First-principles data

hydroxylated monoclinic ZrO2(-111) slab with 4.5 bridging OH groups per square nanometre, bearing the O-H* + MoOF4 → O-MoOF3* + HF product, H2 adsorbed, 1.33 nm² cell
functional: r2SCAN+rVV10
remark: not checked against measurements; includes a rearrangement of the surface
molecular adsorption energy (negative if bound): -0.13 eV

methylated a-SiO2 (SiOCH model) with 2.8 Si-CH3 and 1.4 OH per nm², bis(N,N'-diisopropylacetamidinato)cobalt adsorbed on a full inhibitor layer of (dimethylamino)trimethylsilane (bound by SiMe3(NMe2) + H* → SiC3H9* + C2H7N; 0.7 per nm²), 1.45 nm² cell
functional: ωB97M-V//r2SCAN+rVV10
remark: not checked against measurements; one patch of a glass that a learned potential made; the slab may have a lower form
molecular adsorption energy (negative if bound): -0.99 eV

hydroxyl-covered wurtzite ZnO(0001) (bridging OH coverage 5.6 nm⁻²), MoF6 adsorbed, 1.08 nm² cell
functional: optB88-vdW//r2SCAN+rVV10
remark: not checked against measurements; includes a rearrangement of the surface; the polar slab has an unscreened field
molecular adsorption energy (negative if bound): -3.00 eV

amorphous HfO2 with 6.7 OH per nm², (cyclopentadienyl)tris(dimethylamido)hafnium adsorbed on a full inhibitor layer of trimethoxy(phenyl)silane (bound by SiPh(OMe)3 + H* → SiC8H11O2* + CH4O; 2.5 per nm²), 1.19 nm² cell
functional: HSE06-D3(BJ)//r2SCAN+rVV10
remark: not checked against measurements; one patch of a glass that a learned potential made
molecular adsorption energy (negative if bound): -0.84 eV

bare cubic TaN(100), distorted, (2,4-dimethylpentadienyl)(ethylcyclopentadienyl)ruthenium adsorbed, 1.54 nm² cell
functional: RPBE//r2SCAN+rVV10
remark: not checked against measurements; crowded by its periodic images; its electronic state is in doubt; the adsorbed molecule has a nearly broken bond; the ideal slab's distortion is peculiar to this cell
molecular adsorption energy (negative if bound): 0.32 eV

bare Ru(0001), TiI4 adsorbed on a full inhibitor layer of butanethiol (bound by BuSH → C4H9S* + ½ H2; 5.7 per nm²), less one molecule per cell,, 1.57 nm² cell
functional: rev-vdW-DF2//r2SCAN+rVV10
remark: not checked against measurements; the adsorbed precursor is ionized, so this holds only at about one per cell
molecular adsorption energy (negative if bound): -0.87 eV

a-Al2O3 surface covered with fluorine at 7.2 atoms/nm², HfCl4 adsorbed on a full inhibitor layer of (dimethylamino)trimethylsilane (bound by SiMe3(NMe2) → SiMe3(NMe2)*; 0.9 per nm²), 1.11 nm² cell
functional: rev-vdW-DF2//r2SCAN+rVV10
remark: not checked against measurements; includes a rearrangement of the surface; one patch of a glass that a learned potential made; the slab has a lower form
molecular adsorption energy (negative if bound): -1.14 eV

clean TiN (100) facet, dicobalt hexacarbonyl tert-butylacetylene adsorbed on a full inhibitor layer of butanethiol (bound by BuSH → C4H9S* + ½ H2; 5.6 per nm²), 1.78 nm² cell
functional: rev-vdW-DF2//r2SCAN+rVV10
remark: not checked against measurements; its electronic state is in doubt; the reference layer relaxed to a lower form
molecular adsorption energy (negative if bound): -0.51 eV

NH2/NH3-terminated AlN(0001) (75%/25% of top-layer Al sites) after N-H* + MoOF4 → N-MoOF3* + HF, H2 adsorbed, 1.00 nm² cell
functional: ωB97M-V//r2SCAN+rVV10
remark: not checked against measurements; the polar slab has an unscreened field; the precursor's own reaction is doubtful; the reference surface relaxed to a lower form
molecular adsorption energy (negative if bound): -0.09 eV

clean NiAl (110) facet, MoO2Cl2 adsorbed on a full inhibitor layer of aniline (bound by aniline → C6H6N* + ½ H2; 4.3 per nm²), 0.92 nm² cell
functional: r2SCAN+rVV10
remark: not checked against measurements; it binds more strongly between the inhibitors
molecular adsorption energy (negative if bound): -0.38 eV

(2×1)-reconstructed Si(100) with each dimer capped by one OH and one H (OH groups all on the same side of the row), HfCl4 adsorbed on a full inhibitor layer of (dimethylamino)trimethylsilane (bound by SiMe3(NMe2) + H* → SiC3H9* + C2H7N; 3.4 per nm²), 1.18 nm² cell
functional: ωB97M-V//r2SCAN+rVV10
remark: not checked against measurements
molecular adsorption energy (negative if bound): -0.35 eV

clean Cu(111) surface, bis(ethylcyclopentadienyl)ruthenium adsorbed on a full inhibitor layer of p-toluidine (bound by toluidine → C7H8N* + ½ H2; 4.0 per nm²), 1.48 nm² cell
functional: r2SCAN+rVV10
remark: not checked against measurements
molecular adsorption energy (negative if bound): -0.63 eV